Calculated properties

an isolated pair of neutral Ne and I atoms, lowest electronic state found, relative to the separate atoms by scalar-relativistic MP2 (remark: not checked against measurements) -> interatomic potential at 1.1 Å 57.83 eV, interatomic potential at 1.2 Å 37.51 eV, interatomic potential at 1.3 Å 25.02 eV, interatomic potential at 1.4 Å 17.15 eV, interatomic potential at 1.5 Å 12.02 eV, interatomic potential at 1.6 Å 8.538 eV
adsorbate-free W (110) facet, surface W atom (bonded to H and 10 W, and to Ge of the adsorbate; level with the adsorbate-free surface's top heavy atom; one of 3 alike) beside reacted GeH4 (split into GeH (on W) and 3 × H (on W)), coverage 0.88 × 10¹⁴ cm⁻² by PBEsol ΔSCF on r2SCAN+rVV10 geometries (remark: its lab check passed, but had no case like this; other products may be lower) -> W 4f7/2 binding energy (referenced to the Fermi level, calibrated to one measured line) 31.17 eV, W 4f7/2 chemical shift referenced to the substrate's own W 4f7/2 line -0.22 eV
Si–H bond-breaking reaction of the model silicon cluster Si(SiH3)3-H with HF2⁻ in water, 3 additional explicit H₂O, etchant at 1 mol L⁻¹, associative reaction path by ωB97M-V/SMD//B3LYP-D4 (remark: this method missed its lab check) -> gas-phase electronic term ΔE‡_gas of the Gibbs energy of activation at 25 °C 3.8 kJ/mol, implicit solvation contribution to the free energy barrier at 25 °C 40.1 kJ/mol, ΔZPE‡ at 25 °C -5.5 kJ/mol, thermal contribution to the activation enthalpy (excluding zero-point energy) at 25 °C 5.8 kJ/mol, −TΔS‡ at 25 °C 39.3 kJ/mol
interstitial O in non-crystalline Ga2O3, site relaxing to a peroxide at q = 0, d(O–Ga) = 1.93, 1.96 Å on the first O and 2.03, 2.12 Å on the second, EF = E_CBM, μ_O = ½E(O2) by DD-PBE0 (remark: a learned potential made the glass; not checked against measurements, and a related check on crystals missed; one site in one model) -> energy of formation for charge state 0 1.27 eV, energy of formation for charge state -2 -3.34 eV
Si dangling bond (backed by two Si and one O) near the interface of SiO2 on Si(001) (model 3), 0.7 Å into the Si from interface 2, total charge 0, reaction: Si• + H2 → Si-H + H by HISS + transition-state theory with a kT/h prefactor (remark: one path at one site in one model; the released atom ends up bonded, not free; the same calculation in HSE06 missed its lab check) -> decadic logarithm of the forward rate constant in 1/s, corrected for zero-point energy, at 125 °C 6.7, decadic logarithm of the forward rate constant in 1/s, corrected for zero-point energy, at 400 °C 9.5, log10(k_reverse [s⁻¹]) at 125 °C, incl. ZPE 6.7, log10(k_reverse [s⁻¹]) at 400 °C, incl. ZPE 9.5
Cu (Fm-3m), Ru migration by the vacancy mechanism, path: the lowest for long-range travel, on Cu's site, paired with a vacancy of Cu by RPBE (remark: a rival form or path lies close; the same calculation in PBEsol missed its lab check) -> ΔVm (> 0 if the migration barrier rises under compression) 0.3 Å³, biaxial strain sensitivity of the activation energy for migration, (111) plane, tension positive, signed minimum over orientations -27 meV/%, dE_m/dε for in-plane biaxial strain, (111) plane (ε > 0 in tension, max. over orientations) 22 meV/%, minimum strain derivative of the migration barrier over orientations, uniaxial stress along [100] (tensile strain positive) -68 meV/%, max. dE_m/dε over orientations (uniaxial stress ∥ [100], tensile ε > 0) 33 meV/%
ordered Ge0.25Si0.75 (No. 115), Co_i, ordered phase of the alloy by DD-RSH-CAM (remark: a lower state may be missing; a further charge may be stable; this method missed its lab check) -> most positive stable charge state 1 e, q_min (lowest stable charge state) 0.00 e
amorphous Ta2O5 with 4.7 OH per 100 Å² of surface, reaction C4H12NOSi* + H2 → C4H13NOSi + H* at a full inhibitor layer of bis(dimethylamino)dimethylsilane (bound by SiMe2(NMe2)2 + H* → SiC4H12N* + C2H7N; 3.1 per nm²), cell footprint 1.27 nm², gas pressure set to 10 Pa by transition-state theory on r2SCAN+rVV10 (remark: this method missed its lab check on layers' densities and losses; one patch of a glass that a learned potential made; the slab has a lower form; with estimated vibrations) -> Arrhenius-form activation energy for release of the gaseous product from the surface at 250 °C 0.79 eV, log10 of the pre-exponential factor for product desorption in s⁻¹ at 250 °C 19.5, log10 of the desorption rate constant of the gaseous product in s⁻¹ at 250 °C 11.9
an O vacancy with added 2 H near the interface of amorphous SiO2 on amorphous InGaZnO4 (model 2), 0.5 Å into the amorphous InGaZnO4 from interface 1 by DFT-HSE06 (remark: one site in one model; includes a wider rearrangement of the stack; not checked against measurements) -> energy released on binding 2 free H atoms at constant charge 0 5.45 eV
the reaction SiHN(C(CH3)(NCH3))(CH3)* → SiN(C(CH3)(NCH3))(CH3)* + H* on Ir(111) by harmonic transition-state theory on RPBE//rev-vdW-DF2 -> log10 of the forward rate constant in s⁻¹ at 200 °C 1.6, log10 of the forward rate constant in s⁻¹ at 300 °C 3.5, log10 of the forward rate constant in s⁻¹ at 400 °C 4.8, log10 of the reverse reaction rate per site in s⁻¹ at unit coverages and 300 °C 0.3
amorphous InGaZnO4 of low density (5.53 g/cm³), O atom (bonded to 1 In, 1 Ga and 1 Zn; 2.84 Å from the defect) at interstitial H (charge -1; as H on metal; nearest metals In at 1.8 Å, In at 2.0 Å, In at 3.3 Å, Zn at 3.4 Å and Ga at 3.4 Å) by LAK on r2SCAN geometries (remark: such values missed their lab check; a learned potential made the glass; usually not the lowest form at this charge) -> ¹⁷O QCC (C_Q) 4.23 MHz
slab model of the monoclinic Hf0.5Zr0.5O2 (110) surface (P21/c, free-standing, 7 cation layers), bare, with alternating planes of hafnium and zirconium by HSE06 on r2SCAN+rVV10 geometries (remark: not checked against measurements) -> specific surface energy (mean of both faces) 1.62 J m-2, total energy relative to the bulk m-phase (P21/c) 550.9 meV per cation, E(parent bulk) − E(monoclinic P21/c bulk) 0.1 meV per cation, absolute value of the vacuum-level discontinuity across the film 0.13 eV
hydrolytic cleavage of the silicon–oxygen bond of the SiO2 model compound Si(OH)3-OSiH3 by H2O in an aqueous medium, 3 additional explicit water molecules, pure water, associative mechanism by r2SCAN-D4/SMD//B3LYP-D4 (remark: this method missed its lab check) -> Gibbs energy change ΔG for forming the prereaction complex from the separated reactants at 25 °C 4.7 kJ/mol, G_rel of the 1st intermediate (adduct, T = 25 °C, referenced to separated reactants) 50.5 kJ/mol, Gibbs energy ΔG of the 2nd intermediate (addition complex) relative to the infinitely separated reactants at 25 °C 71.5 kJ/mol, Gibbs energy ΔG at 25 °C of the third intermediate (an adduct) referenced to infinitely separated reactants 68.8 kJ/mol, ΔG‡ of TS4 (Si–O bond scission) measured from the separated reactants at 25 °C 72.7 kJ/mol, relative free energy of the product complex (PC) at 25 °C, with the sum of the isolated reactants set to zero 18.9 kJ/mol
Cl on O's site in amorphous Ga-Zn oxide (Ga:Zn = 1:2), at an O site originally bonded to Ga at 1.92 Å, Zn at 1.96 Å, Zn at 1.99 Å, Zn at 2.09 Å, Fermi level at the conduction band minimum, against ½Cl2 and ½O2 by HSE06 (relaxed in HSE06) (remark: a learned potential made the glass; not checked against measurements; one site in one model; includes a lasting rearrangement of the glass) -> energy of formation for charge state +1 1.46 eV, energy of formation for charge state -1 2.47 eV
amorphous Ga-Zn oxide (Ga:Zn = 2:1), O atom (bonded to 3 Ga; 2.83 Å from the defect) at interstitial H (charge -1; as H on metal; nearest metals Ga at 1.6 Å, Zn at 1.8 Å, Ga at 2.9 Å, Ga at 3.2 Å and Zn at 3.2 Å) by LAK on r2SCAN geometries (remark: such values missed their lab check; a learned potential made the glass; usually not the lowest form at this charge; includes a lasting rearrangement of the glass) -> ¹⁷O QCC (C_Q) 5.80 MHz
amorphous HfO2 with 6.7 OH per 100 Å² of surface, reaction HfI4 → HfI4* (between the inhibitors) at a full inhibitor layer of (dimethylamino)trimethylsilane (bound by SiMe3(NMe2) + H* → SiC3H9* + C2H7N; 2.5 per nm²), less one molecule per cell,, cell footprint 1.19 nm² by r2SCAN+rVV10 (remark: not checked against measurements; a higher saddle may lie on the way; a lower path may exist; one patch of a glass that a learned potential made; the top may be a constrained point on the way into the layer) -> ΔETS (vs. separated reactants) -0.59 eV, Ea from the adsorbed state 0.80 eV